First-principles data

With r²SCAN, we obtain for Sc₃Ir₂Ga₃ [P-62m, No. 189] a shear modulus G of 32.8 GPa, a Young's modulus of 89.1 GPa, a Poisson's ratio σ of 0.36, a mass per unit volume of 8.48 g/cm3, a modulus of hydrostatic compression of 99.7 GPa and an A^U of 4.7. Calculations on Ca₂MgSb₂ [Cmc2₁, No. 36] with r2SCAN+rVV10 yield a shear modulus G of 23.1 GPa, a Young's modulus of 57.1 GPa, a Poisson's ratio σ of 0.23, a mass per unit volume of 3.90 g/cm3, a modulus of hydrostatic compression of 30.8 GPa and an A^U of 1.7. Calculations on Pd₃Te [I-4, No. 82] with r²SCAN yield a shear modulus G of 11.5 GPa, a Young's modulus of 33.7 GPa, a Poisson's ratio σ of 0.46, a mass per unit volume of 10.7 g/cm3, a modulus of hydrostatic compression of 135 GPa and an A^U of 1.1. With r2SCAN+U, we obtain for MgFeTiO₄ [P4₁22, No. 91] a shear modulus G of 65.5 GPa, a Young's modulus of 173 GPa, a Poisson's ratio σ of 0.32, a mass per unit volume of 4.17 g/cm3, a modulus of hydrostatic compression of 163 GPa and an A^U of 0.92. Calculations on CaYIn2 [P4/mmm] with r²SCAN yield a shear modulus G of 25.6 GPa, a Young's modulus of 65.3 GPa, a Poisson's ratio σ of 0.28, a mass per unit volume of 5.45 g/cm3, a modulus of hydrostatic compression of 48.4 GPa and an A^U of 3.0. Calculations on lithium gallosilicate bromide sodalite (Li₄Ga₃Si₃O₁₂Br) with r²SCAN yield a shear modulus G of 31.4 GPa, a Young's modulus of 80.0 GPa, a Poisson's ratio σ of 0.27, a mass per unit volume of 3.15 g/cm3, a modulus of hydrostatic compression of 59.1 GPa and an A^U of 0.46. With r2SCAN+rVV10, we obtain for Ba₅PbS₆ [C2/m, No. 12] a shear modulus G of 26.3 GPa, a Young's modulus of 66.9 GPa, a Poisson's ratio σ of 0.27, a mass per unit volume of 4.77 g/cm3, a modulus of hydrostatic compression of 48.4 GPa and an A^U of 1.2. With r²SCAN, we obtain for Y₂RuAg [P4/mmm, No. 123] a shear modulus G of 36.1 GPa, a Young's modulus of 95.0 GPa, a Poisson's ratio σ of 0.32, a mass per unit volume of 7.38 g/cm3, a modulus of hydrostatic compression of 85.6 GPa and an A^U of 0.48.